Simulation summary

Formula; Symmetry; System; Functional; Surface energy [J/m2]
BiS2; C2/m; (001) facet, 22.0 Å thin film; SevenNet-0 (machine-learned potential); 0.1
Zr2CoP; P21/m; (010) facet, 3.6 Å thin film; CHGNet 0.3.0 (machine-learned potential); 1.5